First-principles data

Calculations on P in hcp Ru at the symmetric tilt grain boundary with boundary plane (20-21) and rotation axis [1-210] (substitutional at a Ru site 1.3 Å from the GB plane, one solute per 0.72 nm²) with r2SCAN meta-GGA (remark: this method missed its lab check) yield a solute binding energy relative to a substitutional site in bulk Ru, negative if bound of -0.61 eV.